First-principles data

According to r²SCAN, Magnéli phase W10O29 has a first-neighbor distance r(W–O) of 1.74 Å. According to r2SCAN+rVV10, Rh1 S4 (P2_1/c, monoclinic) has a NN S–S separation of 2.02 Å and a first-neighbor distance r(Rh–S) of 2.33 Å. According to r2SCAN+U+rVV10, V3TeBr4Cl3 (P1) has a first-neighbor distance r(V–Cl) of 2.37 Å, a first-neighbor distance r(V–Br) of 2.50 Å and a first-neighbor distance r(V–Te) of 2.65 Å. According to r²SCAN, corundum-type In2S3 has a first-neighbor distance r(In–S) of 2.57 Å. At the r²SCAN level, Mg5 N8 Ta3 (R-3m, rhombohedral) shows a first-neighbor distance r(Ta–N) of 2.11 Å and a first-neighbor distance r(Mg–N) of 2.18 Å. At the r²SCAN level, Ru1 Sn1 Te1 (P2_1/c, monoclinic) shows a first-neighbor distance r(Sn–Ru) of 2.63 Å and a first-neighbor distance r(Ru–Te) of 2.64 Å. According to r²SCAN, Al5 Lu3 O12 (Ia-3d, cubic) has a first-neighbor distance r(Al–O) of 1.76 Å and a first-neighbor distance r(Lu–O) of 2.28 Å. At the r²SCAN level, Ge1 N1 Sc2 (R-3m, rhombohedral) shows a first-neighbor distance r(Sc–N) of 2.23 Å and a first-neighbor distance r(Sc–Ge) of 2.85 Å. According to r²SCAN, LaY4In5 (P4/mmm) has a first-neighbor distance r(Y–In) of 3.24 Å and a first-neighbor distance r(La–In) of 3.43 Å. At the r2SCAN+rVV10 level, Ca2 Co1 (C2/m, monoclinic) shows a NN Co–Co separation of 2.24 Å and a first-neighbor distance r(Ca–Co) of 2.89 Å. According to r2SCAN+rVV10, I8 In2 Ru1 (C2/m, monoclinic) has a first-neighbor distance r(Ru–I) of 2.70 Å and a first-neighbor distance r(In–I) of 2.71 Å. At the r2SCAN+rVV10 level, Ca2RhB (R3m) shows a first-neighbor distance r(Rh–B) of 2.12 Å, a first-neighbor distance r(Ca–B) of 2.96 Å and a first-neighbor distance r(Ca–Rh) of 2.96 Å. According to r²SCAN, Ag2 Ir1 Zn3 (Cmmm, orthorhombic) has a first-neighbor distance r(Ir–Zn) of 2.60 Å and a first-neighbor distance r(Ag–Zn) of 2.65 Å. At the r2SCAN+rVV10 level, F4 O2 Tl2 U1 (C2/m, monoclinic) shows a first-neighbor distance r(U–O) of 1.82 Å, a first-neighbor distance r(U–F) of 2.20 Å and a first-neighbor distance r(Tl–F) of 2.70 Å. According to r2SCAN+rVV10, K1 Li1 O2 Pb1 (C2/m, monoclinic) has a first-neighbor distance r(Li–O) of 1.90 Å, a first-neighbor distance r(Pb–O) of 2.14 Å and a first-neighbor distance r(K–O) of 2.72 Å. According to r²SCAN, CdZn3S4 (P-43m) has a first-neighbor distance r(Zn–S) of 2.35 Å and a first-neighbor distance r(Cd–S) of 2.51 Å. At the r²SCAN level, C4 Hf4 Zr1 (I4/m, tetragonal) shows a first-neighbor distance r(Hf–C) of 2.22 Å and a first-neighbor distance r(Zr–C) of 2.33 Å. At the r2SCAN+rVV10 level, B2 O6 Sn1 Tl2 (R-3m, rhombohedral) shows a first-neighbor distance r(B–O) of 1.37 Å, a first-neighbor distance r(Sn–O) of 2.04 Å and a first-neighbor distance r(Tl–O) of 2.85 Å. At the r2SCAN+rVV10 level, C10H8Cl2N2OPb (C2, monoclinic) shows a first-neighbor distance r(H–C) of 1.08 Å, a first-neighbor distance r(N–O) of 1.31 Å, a first-neighbor distance r(N–C) of 1.34 Å, a NN C–C separation of 1.37 Å, a first-neighbor distance r(Pb–O) of 2.51 Å and a first-neighbor distance r(H–Cl) of 2.53 Å. According to r2SCAN+rVV10, Ti3SbS8 (R-3m) has a first-neighbor distance r(Ti–S) of 2.44 Å and a first-neighbor distance r(Sb–S) of 2.54 Å. At the r²SCAN level, C3 Cr2 Sm2 (C2/m, monoclinic) shows a first-neighbor distance r(Cr–C) of 1.88 Å and a first-neighbor distance r(Sm–C) of 2.53 Å. According to r²SCAN, Be2TeSe (I-42d) has a first-neighbor distance r(Be–Se) of 2.26 Å and a first-neighbor distance r(Be–Te) of 2.43 Å. At the r2SCAN+rVV10 level, Au1 Ba1 Sr1 (C2/m, monoclinic) shows a first-neighbor distance r(Sr–Au) of 3.27 Å and a first-neighbor distance r(Ba–Au) of 3.40 Å. At the r²SCAN level, Ca3Ge2As4 (P21/c) shows a first-neighbor distance r(Ge–As) of 2.40 Å and a first-neighbor distance r(Ca–As) of 2.97 Å. According to r²SCAN, dolomite CaMg(CO3)2 (R-3) has a first-neighbor distance r(C–O) of 1.28 Å, a first-neighbor distance r(Mg–O) of 2.08 Å and a first-neighbor distance r(Ca–O) of 2.38 Å. At the r²SCAN level, olivine-type MgAl2S4 shows a first-neighbor distance r(Al–S) of 2.23 Å and a first-neighbor distance r(Mg–S) of 2.58 Å. According to r2SCAN+rVV10, CmHCl2 (R3m, rhombohedral) has a Cm–H nearest-neighbor distance of 2.21 Å and a Cm–Cl nearest-neighbor distance of 2.84 Å. At the r2SCAN+rVV10 level, Cl6 Zn1 Zr1 (P-31c, trigonal) shows a first-neighbor distance r(Zn–Cl) of 2.46 Å and a first-neighbor distance r(Zr–Cl) of 2.48 Å. At the r²SCAN level, Ni2 Si2 Zr1 (I4/mmm, tetragonal) shows a first-neighbor distance r(Ni–Si) of 2.25 Å and a first-neighbor distance r(Zr–Si) of 2.90 Å. According to r2SCAN+rVV10, Ca3 Ir1 (Cmcm, orthorhombic) has a first-neighbor distance r(Ca–Ir) of 2.88 Å. According to r2SCAN+rVV10, Co1 Er6 Te2 (Amm2, orthorhombic) has a first-neighbor distance r(Er–Co) of 2.68 Å and a first-neighbor distance r(Er–Te) of 3.16 Å. At the r2SCAN+rVV10 level, Te3 Zr2 (R-3, rhombohedral) shows a first-neighbor distance r(Zr–Te) of 2.90 Å.